{"formula": "CaMgCl4", "sg": "C2/m", "case": "+2% strain along [010], no Poisson relaxation", "xc": "r²SCAN0", "remark": "doubtful: it includes the strain energy of another functional's geometry", "energy relative to the unstrained structure [meV per atom]": -0.014}
{"formula": "SnGeS2Se2", "sg": "Pm", "case": "+2.4% strain along [001], no Poisson relaxation", "xc": "PBE+D3(BJ)", "energy relative to the unstrained structure [meV per atom]": 4.774, "stress along the uniaxial loading direction (positive for tension) [GPa]": 2.767}
{"formula": "HfZrO3Te", "case": "sheet, -1% uniaxial strain along a shortest lattice vector", "xc": "GGA-PBEsol", "energy relative to the unstrained structure [meV per atom]": 1.148, "uniaxial stress as force per unit width (positive for tension) [N/m]": -1.534}
{"formula": "SnSiO4", "sg": "C2", "case": "+2% biaxial strain in the (010) plane", "xc": "DFT-LDA", "energy relative to the unstrained structure [meV per atom]": 0.403, "average in-plane stress (tensile positive) [GPa]": 0.413}
{"formula": "Al7P3As2Sb2", "sg": "R3m", "case": "under biaxial strain of -4.5% in the (0001) plane", "xc": "GGA-PBEsol", "energy relative to the unstrained structure [meV per atom]": 44.61, "average in-plane stress (tensile positive) [GPa]": -6.884}
{"formula": "In5PAs4", "sg": "I-4m2", "case": "uniaxial [110] strain of -1.5%", "xc": "DFT-LDA", "energy relative to the unstrained structure [meV per atom]": 0.939, "stress along the uniaxial loading direction (positive for tension) [GPa]": -0.737}
{"formula": "MoSTe", "sg": "R3m", "case": "under biaxial strain of -2.4% in the (0001) plane", "xc": "rev-vdW-DF2", "energy relative to the unstrained structure [meV per atom]": 16.47, "average in-plane stress (tensile positive) [GPa]": -5.248}
{"formula": "ZrMoCN", "sg": "P3m1", "case": "uniaxial [0001] strain of -3%", "xc": "r²SCAN", "remark": "doubtful", "energy relative to the unstrained structure [meV per atom]": 6.159}